Calculated properties

abstraction InF₃(g) + SiH₃(g) → InF₂(g) + SiH₃F(g) | ωB97X-D3(BJ) | In–F interatomic distance for the bond that reacts in the first reactant 1.92 Å | Mayer bond index for the In-F bond that reacts in the first reactant 0.91 | Hirshfeld partial charge on the In atom of the first reactant 0.99 e
exit-channel complex of the gas-phase InF₃ + AlCl₃ → InClF₂ + AlCl₂F ligand exchange, spin singlet | ωB97X-D3(BJ) | In-F internuclear distance for the bond broken in going from reactants to products 4.14 Å | Mayer bond order (MBO) of the In–F bond cleaved during the reaction 0.00 | Al-Cl internuclear distance for the bond broken in going from reactants to products 4.67 Å | Mayer bond order (MBO) of the Al–Cl bond cleaved during the reaction 0.00 | d(In–Cl) for the bond formed by the reaction 2.27 Å | In–Cl Mayer BO (bond made in the reaction) 1.11
reactant complex (RC) of the protolysis InF₃(g) + HI(g) → InF₂I(g) + HF(g), spin singlet | ωB97X-D3(BJ) | In-F internuclear distance for the bond broken in going from reactants to products 1.95 Å | Mayer bond order (MBO) of the In–F bond cleaved during the reaction 0.81 | H-I internuclear distance for the bond broken in going from reactants to products 1.61 Å | Mayer bond order (MBO) of the H–I bond cleaved during the reaction 0.95 | d(In–I) for the bond formed by the reaction 2.89 Å | In–I Mayer BO (bond made in the reaction) 0.39